Computed values

crystal & symmetry & case & functional & remark & result \\
\hline
Mo4SeS7 & Cm & +2.25% biaxial strain in the (001) plane & MACE-MPA-0+D3(BJ) (machine-learned potential) & doubtful: this method may have relaxed the cell to another structure than the given one & total energy per atom referenced to zero strain 3.527 meV/atom; ⟨σ$_∥$⟩ (tension positive) 2.645 GPa \\
ordered Ga$_{0.2}$Al$_{0.8}$As & Imm2 & +1% [001] uniaxial strain, lateral dimensions fixed & LDA & - & total energy per atom referenced to zero strain 0.740 meV/atom; uniaxial stress (tension positive) 1.116 GPa \\
Fe$_2$Mn & Fmmm & under biaxial strain of -4.5% in the (001) plane & MEAM (force field) & - & total energy per atom referenced to zero strain 56.18 meV/atom; ⟨σ$_∥$⟩ (tension positive) -18.33 GPa \\
Si4GeC3 & P-43m & +1% uniaxial strain along [111], other dimensions held & PBE & - & total energy per atom referenced to zero strain 1.053 meV/atom; uniaxial stress (tension positive) 3.174 GPa \\
Ni$_9$Fe$_2$Mn & Cmmm & under biaxial strain of +0.8% in the (001) plane & MEAM (force field) & - & total energy per atom referenced to zero strain 1.098 meV/atom; ⟨σ$_∥$⟩ (tension positive) 1.925 GPa \\
AlInZnO$_4$ & Imma & +1.12% [100]/[001] shear strain & r2SCAN & - & total energy per atom referenced to zero strain 0.458 meV/atom; σ$_{shear}$ 1.188 GPa \\
Al$_2$AgCuSe$_4$ & I$\bar{4}$ & under biaxial strain of +1% in the (001) plane & MACE-MPA-0+D3(BJ) (machine-learned potential) & - & total energy per atom referenced to zero strain 0.723 meV/atom; ⟨σ$_∥$⟩ (tension positive) 0.493 GPa \\
ordered GeS$_{0.25}$Se$_{0.75}$ & Pm & -1% axial strain in the [001] direction & rev-vdW-DF2 & - & total energy per atom referenced to zero strain 0.422 meV/atom; uniaxial stress (tension positive) -0.529 GPa \\